According to r²SCAN-D4//ωB97X-D3(BJ), the gas-phase dissociative electron attachment e⁻ + InMe2(SiCl3) → InMe(SiCl3) + CH3⁻ (remark: not checked against measurements) has a thermochemical onset at 0 K of 2.52 eV. According to B2GP-PLYP-D3(BJ)//ωB97X-D3(BJ), the gas-phase DEA channel In(SH)3 + e⁻ → In(SH)2⁻ + SH (remark: not checked against measurements) has a thermochemical onset at 0 K of 0.38 eV. According to B2GP-PLYP-D3(BJ)//ωB97X-D3(BJ), the gas-phase dissociative electron attachment e⁻ + AlH(NEtMe) → Al(NEtMe) + H⁻ (remark: not checked against measurements) has a thermochemical onset at 0 K of 1.22 eV. At the B2GP-PLYP-D3(BJ)//ωB97X-D3(BJ) level, the gas-phase dissociative ionization e⁻ + SeEtCl → SeEt + Cl⁺ + 2 e⁻ (remark: not checked against measurements) shows a thermochemical onset at 0 K of 15.49 eV. At the CCSD(T)//ωB97X-D3(BJ) level, dissociative electron ionisation of an isolated TaCl3(OH) molecule giving neutral TaCl2(OH), Cl⁺ and 2 outgoing electrons (remark: not checked against measurements; a ground state's spin is unsure) shows a thermochemical onset at 0 K of 17.09 eV. At the PBE0-D3(BJ)//ωB97X-D3(BJ) level, the gas-phase dissociative electron attachment e⁻ + Fe(C2Me2)(CO)3 → Fe(C2Me2)(CO)2⁻ + CO (C2Me2: 2-butyne) (remark: not checked against measurements; the double hybrid and the other functionals disagree) shows a thermochemical onset at 0 K of -0.16 eV. According to B2GP-PLYP-D3(BJ)//ωB97X-D3(BJ), dissociative attachment of a free electron to an isolated LiF molecule to form Li⁻ and F (remark: not checked against measurements) has a thermochemical onset at 0 K of 5.39 eV. At the B2GP-PLYP-D3(BJ)//ωB97X-D3(BJ) level, the gas-phase dissociative ionization e⁻ + GeHMe → GeMe + H⁺ + 2 e⁻ (remark: not checked against measurements) shows a thermochemical onset at 0 K of 16.40 eV. At the B2GP-PLYP-D3(BJ)//ωB97X-D3(BJ) level, the gas-phase ion-pair formation e⁻ + ZnCl(OtBu) → Zn(OtBu)⁺ + Cl⁻ + e⁻ (remark: not checked against measurements) shows a thermochemical onset at 0 K of 8.91 eV. According to B2GP-PLYP-D3(BJ)//ωB97X-D3(BJ), the gas-phase dissociative electron attachment e⁻ + SnClI2 → SnI2⁻ + Cl (remark: not checked against measurements) has a thermochemical onset at 0 K of 0.17 eV. According to PBE0-D3(BJ)//ωB97X-D3(BJ), the gas-phase dissociative electron attachment e⁻ + CH2Cl2 → CHCl2 + H⁻ (remark: not checked against measurements) has a thermochemical onset at 0 K of 3.28 eV. At the B2GP-PLYP-D3(BJ)//ωB97X-D3(BJ) level, the gas-phase ion-pair formation e⁻ + InMe(iPr) → In(iPr)⁺ + CH3⁻ + e⁻ (remark: not checked against measurements) shows a thermochemical onset at 0 K of 7.67 eV. At the B2GP-PLYP-D3(BJ)//ωB97X-D3(BJ) level, dissociative electron ionisation of an isolated HfOCl2 molecule giving neutral HfCl2, O⁺ and 2 outgoing electrons (remark: not checked against measurements; spin-contaminated) shows a thermochemical onset at 0 K of 21.00 eV. At the r²SCAN-D4//ωB97X-D3(BJ) level, the gas-phase dissociative electron attachment e⁻ + AlMe2(OtBu) → AlMe(OtBu) + CH3⁻ (remark: not checked against measurements) shows a thermochemical onset at 0 K of 3.36 eV. According to B2GP-PLYP-D3(BJ)//ωB97X-D3(BJ), the gas-phase ion-pair formation e⁻ + SnCl2(OtBu) → SnCl2⁻ + OtBu⁺ (rearranged) + e⁻ (remark: not checked against measurements) has a thermochemical onset at 0 K of 5.71 eV. According to CCSD(T)//ωB97X-D3(BJ), the gas-phase dissociative ionization e⁻ + Ir(NH3) → Ir + NH3⁺ + 2 e⁻ (remark: not checked against measurements) has a thermochemical onset at 0 K of 11.19 eV. At the ωB97M-V//ωB97X-D3(BJ) level, the gas-phase dissociative electron attachment e⁻ + SiMe2F2 → SiMeF2⁻ + CH3 (remark: not checked against measurements) shows a thermochemical onset at 0 K of 2.54 eV. At the PBE0-D3(BJ)//ωB97X-D3(BJ) level, Cl⁻ production by DEA to gas-phase SiHClI2 with SiHI2 as the neutral fragment (remark: not checked against measurements) shows a thermochemical onset at 0 K of 0.84 eV. At the B2GP-PLYP-D3(BJ)//ωB97X-D3(BJ) level, the gas-phase dissociative electron attachment e⁻ + AlMe2(GeH3) → AlMe2⁻ + GeH3 (remark: not checked against measurements) shows a thermochemical onset at 0 K of 2.19 eV. At the r²SCAN-D4//ωB97X-D3(BJ) level, the gas-phase dissociative electron attachment e⁻ + Ga(NH2)3 → Ga(NH2)2⁻ + NH2 (remark: not checked against measurements) shows a thermochemical onset at 0 K of 2.21 eV. At the CCSD(T)//ωB97X-D3(BJ) level, the gas-phase dissociative ionization e⁻ + Al(OEt)2 → Al(OEt) + OEt⁺ (rearranged) + 2 e⁻ (remark: not checked against measurements) shows a thermochemical onset at 0 K of 9.05 eV. According to r²SCAN-D4//ωB97X-D3(BJ), the gas-phase ion-pair formation e⁻ + IrMe3 → IrMe2⁺ + CH3⁻ + e⁻ (remark: not checked against measurements; includes a large, rough spin-orbit shift) has a thermochemical onset at 0 K of 10.57 eV. At the ωB97M-V//ωB97X-D3(BJ) level, the gas-phase dissociative electron attachment e⁻ + SnMe2I → SnMeI + CH3⁻ (remark: not checked against measurements) shows a thermochemical onset at 0 K of 1.36 eV. At the ωB97M-V//ωB97X-D3(BJ) level, dissociative electron ionisation of an isolated InH(OH)2 molecule into In(OH)2⁺, atomic hydrogen and 2 outgoing electrons (remark: not checked against measurements) shows a thermochemical onset at 0 K of 10.62 eV. At the CCSD(T)//ωB97X-D3(BJ) level, dissociative electron ionisation of an isolated NH2Cl molecule into NH2⁺, atomic chlorine and 2 outgoing electrons (remark: not checked against measurements) shows a thermochemical onset at 0 K of 13.64 eV. According to PBE0-D3(BJ)//ωB97X-D3(BJ), the gas-phase dissociative ionization e⁻ + GaCl(OEt) → Ga(OEt) + Cl⁺ + 2 e⁻ (remark: not checked against measurements) has a thermochemical onset at 0 K of 15.22 eV. At the CCSD(T)//ωB97X-D3(BJ) level, dissociative electron attachment to gas-phase TaF3 yielding TaF2⁻ + F (remark: not checked against measurements; a ground state's spin is unsure) shows a thermochemical onset at 0 K of 5.14 eV. At the CCSD(T)//ωB97X-D3(BJ) level, the gas-phase dissociative ionization e⁻ + Ir(SiH3)(CO)3 → Ir(SiH3)(CO)2 + CO⁺ + 2 e⁻ (remark: not checked against measurements) shows a thermochemical onset at 0 K of 15.60 eV. At the PBE0-D3(BJ)//ωB97X-D3(BJ) level, the gas-phase dissociative electron attachment e⁻ + GeMe3(NEt2) → GeMe3⁻ + NEt2 (remark: not checked against measurements) shows a thermochemical onset at 0 K of 1.92 eV. According to ωB97M-V//ωB97X-D3(BJ), the gas-phase dissociative electron attachment e⁻ + SiMe2(NiPr2) → SiMe2⁻ + NiPr2 (remark: not checked against measurements) has a thermochemical onset at 0 K of 2.34 eV. According to PBE0-D3(BJ)//ωB97X-D3(BJ), the gas-phase dissociative ionization e⁻ + Li(MeCp) → Li⁺ + MeCp + 2 e⁻ (remark: not checked against measurements) has a thermochemical onset at 0 K of 8.92 eV. According to CCSD(T)//ωB97X-D3(BJ), the gas-phase dissociative electron attachment e⁻ + CF3CH=CHF → CF3CHCH + F⁻ (parent molecule: (E)-1,3,3,3-tetrafluoropropene) (remark: not checked against measurements) has a thermochemical onset at 0 K of 1.95 eV.